- hexagonal titanium aluminum antimonide Ti6AlSb2 in P-62m: r2SCAN interband ε2 (0.5 eV) 44, interband ε2 (0.75 eV) 60, interband ε2 (1 eV) 38, interband ε2 (1.25 eV) 37, interband ε2 (1.5 eV) 27, interband ε2 (2 eV) 16
- orthorhombic lithium calcium nitride Li2Ca3N6 in Pmma: r2SCAN elastic constant (C11) 132 GPa, elastic constant (C12) 27.4 GPa, elastic constant (C13) 27.6 GPa, elastic constant (C22) 151 GPa, elastic constant (C23) 58.4 GPa, elastic constant (C33) 151 GPa